Simulation summary

| formula | symmetry | system | method | remark | result |
|---|---|---|---|---|---|
| diamond cubic Si | Fd-3m | Zn on Si's site next to a vacancy of Si, net spin 0 μB at charge 0 and 1 μB at charge -1 | DD-r2SCAN | it has rearranged away from the named sites; such values missed their lab check | relaxation energy in charge state 0, from the equilibrium geometry of charge state -1 0.04 eV; Huang–Rhys factor for lattice relaxation after the charge-state change -1 → 0, evaluated in charge state 0 1.8; effective phonon energy at charge 0, 0/-1 configuration coordinate 22 meV; relaxation energy in charge state -1, from the equilibrium geometry of charge state 0 0.04 eV; Huang–Rhys factor for lattice relaxation after the charge-state change 0 → -1, evaluated in charge state -1 1.7; effective phonon energy at charge -1, 0/-1 configuration coordinate 21 meV |
| vapor-phase Ru(O₂CH)₂ splitting into neutral Ru(O₂CH) and O₂CH fragments | - | - | CCSD(T)//ωB97X-D3(BJ) | not checked against measurements | bond dissociation energy at 0 K 4.72 eV |
| F-transfer step from adsorbed PF₃ to the Mo(110) surface, PF₃* → PF₂* + F* | - | - | optB88-vdW//rev-vdW-DF2 | not checked against measurements | surface reaction energy ΔE, each adsorbate in its own cell -1.04 eV |
| amorphous Al2O3 with 7.2 OH per nm² | - | tricarbonyl(trimethylenemethane)ruthenium adsorbed on a full inhibitor layer of (dimethylamino)trimethylsilane (bound by SiMe3(NMe2) + H* → SiC3H9* + C2H7N; 2.7 per nm²), 1.11 nm² cell, gas at 10 Pa | transition-state theory on optB88-vdW//r2SCAN+rVV10 | not checked against measurements; one patch of a glass that a learned potential made; the slab has a lower form; with estimated vibrations | base-10 logarithm of the equilibrium fractional coverage of the intact adsorbate at 250 °C, without reactions -6.2 |
| free-standing (011) slab of polar orthorhombic (Pca21) Hf₀.₅Zr₀.₅O₂ with 7 cation layers | - | P ∥ c, alternating Hf/Zr planes, unpassivated | one-shot HSE06 on r2SCAN+rVV10 orbitals and geometries | this method missed its lab check; it may have no barrier to the lower form; only metastable; the k-mesh can miss a band edge | depth of the bulk valence band maximum below the vacuum level of the positive polar face 6.22 eV; bulk-referenced ionization potential of the negatively polarized surface 8.04 eV |
| 2×1-reconstructed Si(001) with rebonded SB steps, otherwise H-terminated | - | reaction SiH4(g) → SiH3* + H* (dissociative adsorption; SiH3 goes to the Ge atom and H to the Si atom) at two neighbouring rebonded atoms at a step's foot (bare Si and bare Ge), in-plane supercell area 4.73 nm² | r2SCAN+rVV10 | - | zero-point vibrational energy (ZPVE) correction to the barrier height, measured from the adsorbed state -0.04 eV; ZPE(TS) − ZPE(separated reactants) -0.01 eV; zero-point correction to E_ads before reaction 0.03 eV; ΔE_ZPE of the product state, referenced to the separated reactants 0.05 eV |
| silicon nitride wet-etch step in which water, aided by H₃PO₄, cleaves the Si-N bond of the model cluster Si(NH₂)₂(OH)-NHSiH₃ in aqueous solution | - | 3 added explicit waters, c(etchant) = 1 mol/L, along the associative path | ωB97M-V/C-PCM//B3LYP-D4 | this method missed its lab check | ΔG_TS4 relative to the sum of the isolated reactants (H transfer, T = 25 °C) -25.5 kJ mol⁻¹; G(INT4, adduct) − G(separated reactants) at 25 °C -42.2 kJ mol⁻¹; relative Gibbs energy of transition state 5 (Si–O scission, 25 °C, separated reactants = 0) -13.8 kJ mol⁻¹; free-energy difference at 25 °C (fifth intermediate, an adduct, minus separated reactants) -42.3 kJ mol⁻¹; Gibbs free energy of intermediate 6 (adduct) relative to the separated reactants at 25 °C 12.6 kJ mol⁻¹; Gibbs free energy change ΔG from the free reactants to the 7th intermediate (adduct) at 25 °C -19.3 kJ mol⁻¹ |
| MoO2Cl2 adsorbed on bare rutile TiO2(110) | - | coverage 0.87 per nm², reacted: split into MoO2Cl (on O and Ti) and Cl (on Ti), 1 Mo-Cl bond opened | r2SCAN+rVV10 | not checked against measurements; depends on the slab's thickness; other products may be lower | adsorption energy with surface reaction, referenced to the gas-phase molecule (exothermic negative) -1.99 eV |
| H-transfer step from adsorbed CH₂CHCO to the Rh(111) surface, CH₂CHCO* → CH₂CCO* + H* | - | - | r2SCAN+rVV10//rev-vdW-DF2 | the same calculation in rev-vdW-DF2 missed its lab check; the slab's lower magnetic state isn't used | barrier height from the adsorbed reactant to the transition state 0.89 eV |
| F-terminated TiN(111) (a full F monolayer on the sites of the next N layer) | - | reaction F* + aniline → NHPh* + HF, 0.93 nm² periodic slab, gas held at 10 Pa | transition-state theory on optB88-vdW//r2SCAN+rVV10 | r2SCAN+rVV10 missed its lab check on sticking probabilities | log10 of the net turnover frequency in s⁻¹ at 150 °C, neglecting competing reactions -23.1; log10 of the net turnover frequency in s⁻¹ at 250 °C, neglecting competing reactions -18.9; log10 of the net turnover frequency in s⁻¹ at 350 °C, neglecting competing reactions -16.0; log10 of the net turnover frequency in s⁻¹ at 450 °C, neglecting competing reactions -13.9 |
| W (110), bare | - | reaction AlMe3 → AlMe2* + Me* (AlMe3 = trimethylaluminium) at a full inhibitor layer of aniline (bound by aniline → C6H6N* + ½ H2; 2.0 per nm²), 1.48 nm² periodic slab, gas held at 10 Pa | transition-state theory on rev-vdW-DF2//r2SCAN+rVV10 | not checked against measurements; the product can fall back, so it assumes a further step that takes 1 s; with estimated vibrations | log10 of the net turnover frequency in s⁻¹ at 150 °C, neglecting competing reactions 2.8; log10 of the net turnover frequency in s⁻¹ at 250 °C, neglecting competing reactions -0.6; log10 of the net turnover frequency in s⁻¹ at 350 °C, neglecting competing reactions -2.9 |
| bare (111)-oriented iridium surface | - | C atom (in C14H17Ru; bonded to C and Ru, and to 3 Ir of the surface) of reacted Ru(EtCp)2 (split into C14H17Ru (on Ir) and H (on Ir)), at a coverage of 0.98/nm² | r2SCAN+rVV10 | other products may be lower | bonded C–C distance 1.44 Å; bonded C–Ru distance 2.00 Å; shortest adsorbate–surface C–Ir distance 2.02 Å; max. C-Ir bond length (adsorbate-substrate) 2.34 Å; vertical position with respect to the top non-H surface atom prior to adsorption 1.6 Å |
| adsorbed layer of NO on Si-terminated CoSi₂(111) | - | slab cell with a surface area of 1.12 nm² | optB88-vdW//rev-vdW-DF2 | not checked against measurements; the surface itself rearranges; lies above a mixture of thinner and denser layers in rev-vdW-DF2 | integral adsorption energy per adsorbate at 3.6 nm⁻² (negative if bound) -1.95 eV; integral adsorption energy per adsorbate at 5.4 nm⁻² (negative if bound) -1.96 eV |
| amorphous In-Ga-O with In:Ga = 1:2 | - | O atom (bonded to 2 In and 2 Ga at 1.82 to 2.62 Å), pristine structure from quench run 2 | LAK on r2SCAN geometries | such values missed their lab check; a learned potential made the glass; the sign means little, as η is near 1 | electric quadrupole coupling constant C_Q of the O-17 nucleus -3.27 MHz |
| gas-phase reaction Sn(CH2SiMe3)Cl3 → SnCl3 + CH2SiMe3 | - | - | CCSD(T)//PBE0-D3(BJ) | - | ΔH_diss(298 K) of the bond 300.4 kJ mol⁻¹ |
| wurtzite AlN | P6₃mc | Al-site La, μi = μi(pure element) for every species | rev-vdW-DF2 with HSE06 band edges | not converged with the cell's size; not checked against measurements | defect formation energy E^f for a mid-gap Fermi level 3.38 eV; preferred defect charge q with the electron chemical potential at mid-gap 0.00 e |